Calculated properties

Compound & System & Theory & Remark & E$_{vac}$ − E$_{CBM}$(bulk) averaged over both faces [eV] \\
\hline
a free-standing (101) film of 10 cation layers cut from tetragonal (P42/nmc) ZrO2 & indexed on a 3.6 × 3.6 × 5.2 Å cell, bare & r²SCAN+rVV10 & not checked against measurements; the k-mesh can miss a band edge & 2.96 \\